Simulation summary

Within r2SCAN, Li8TiO6 (P63cm) is found to have an electrons per atom (filled shells, Ti 3d) of 2.1, a band centre from the valence band top (filled shells, Ti 3d) of -3.02 eV, an electrons per atom (filled shells, O 2p) of 5.3 and a band centre from the valence band top (filled shells, O 2p) of -1.73 eV.
Y2Ru5GeSi2 (P4/mbm) was studied in r2SCAN, where its electrons per atom (filled shells, Ge 4p) equals 2.7, its band centre from the Fermi level (filled shells, Ge 4p) equals -3.54 eV, its electrons per atom (filled shells, Si 3p) equals 2.6 and its band centre from the Fermi level (filled shells, Si 3p) equals -4.13 eV.